First-principles data

amorphous SiO2 with 4.1×10¹⁴ OH/cm², reaction O-[C8H11O2Si]* + HfCl4 → O-HfCl3* + [C8H11O2Si]Cl at a full inhibitor layer of trimethoxy(phenyl)silane (bound by SiPh(OMe)3 + H* → SiC8H11O2* + CH4O; 2.1 per nm²), surface cell area 1.45 nm², p = 10 Pa
functional: transition-state theory on optB88-vdW//r²SCAN+rVV10
remark: not checked against measurements; one patch of a glass that a learned potential made; the slab has a lower form; with estimated vibrations
log10 k_fwd (k_fwd in s⁻¹, adsorbed reactant) at 250 °C: -11.3

amorphous Al2O3 with 7.2×10¹⁴ OH/cm², reaction [C4H12NSi]* + Mo(CO)6 → [C4H12NSi]Mo(CO)5* + CO at a full inhibitor layer of bis(dimethylamino)dimethylsilane (bound by SiMe2(NMe2)2 + H* → SiC4H12N* + C2H7N; 1.8 per nm²), less one molecule per cell,, surface cell area 1.11 nm², p = 10 Pa
functional: transition-state theory on rev-vdW-DF2//r²SCAN+rVV10
remark: not checked against measurements; one patch of a glass that a learned potential made; the slab has a lower form; with estimated vibrations
log10 k_fwd (k_fwd in s⁻¹, adsorbed reactant) at 250 °C: -3.5

bare W(110) surface, reaction [C5H7N2]* + Mo(CO)6 → [C5H7N2]Mo(CO)5* + CO at a full inhibitor layer of 1,3-dimethylimidazol-2-ylidene (bound by IMe → C5H7N2* + ½ H2; 3.4 per nm²), surface cell area 1.48 nm², p = 10 Pa
functional: transition-state theory on optB88-vdW//r²SCAN+rVV10
remark: not checked against measurements; from a constrained structure, not a true saddle; with estimated vibrations
log10 k_fwd (k_fwd in s⁻¹, adsorbed reactant) at 250 °C: -24.7

amorphous HfO2 with 6.7×10¹⁴ OH/cm², reaction Ru(tmm)(CO)3 → Ru(tmm)(CO)2* + CO (Ru(tmm)(CO)3 = tricarbonyl(trimethylenemethane)ruthenium) at a full inhibitor layer of trimethoxy(propyl)silane (bound by Si(nPr)(OMe)3 + H* → SiC5H13O2* + CH4O; 2.5 per nm²), surface cell area 1.19 nm², p = 10 Pa
functional: transition-state theory on optB88-vdW//r²SCAN+rVV10
remark: not checked against measurements; from a constrained structure, not a true saddle; one patch of a glass that a learned potential made; with estimated vibrations
log10 k_fwd (k_fwd in s⁻¹, adsorbed reactant) at 250 °C: -35.4

bare Ru(0001), reaction Ru(dmbd)(CO)3 → Ru(dmbd)(CO)2* + CO* (Ru(dmbd)(CO)3 = tricarbonyl(2,3-dimethylbutadiene)ruthenium) at a full inhibitor layer of aniline (bound by aniline → C6H6N* + ½ H2; 1.9 per nm²), 1.57 nm² cell, gas at 10 Pa
functional: transition-state theory on optB88-vdW//r²SCAN+rVV10
remark: not checked against measurements; from a constrained structure, not a true saddle; the rate leaves out the wait in a deeper state, so may be far too fast; the top may be a constrained point on the way into the layer; with estimated vibrations
log10 k_fwd (k_fwd in s⁻¹, adsorbed reactant) at 250 °C: 7.6

Si(100)-(2×1), with one H on each dimer atom, reaction Si-H* + MoOF4 → Si-(MoOF4·H)*, 1.18 nm² cell, gas at 10 Pa
functional: transition-state theory on HSE06-D3(BJ)//r²SCAN+rVV10
remark: r2SCAN+rVV10 missed its lab check on sticking probabilities; an electron probably moves on adsorption; its electronic state is in doubt; with estimated vibrations
log10 k_fwd (k_fwd in s⁻¹, adsorbed reactant) at 250 °C: 0.9

a-Si3N4 surface bearing 4.3 NH2 groups and 4.3 NH groups per nm², reaction [C2H3O2]* + Mo(C6H6)2 → [C2H3O2]Mo(C6H6)* + C6H6 at a full inhibitor layer of acetic acid (bound by AcOH + NH2* → C2H3O2* + NH3; 4.3 per nm²), surface cell area 1.16 nm², p = 10 Pa
functional: transition-state theory on optB88-vdW//r²SCAN+rVV10
remark: not checked against measurements; from a constrained structure, not a true saddle; its edge-sharing tetrahedra may be unusually reactive; one patch of a glass that a learned potential made; the slab has a lower form; the true top may be higher; with estimated vibrations
log10 k_fwd (k_fwd in s⁻¹, adsorbed reactant) at 250 °C: 4.5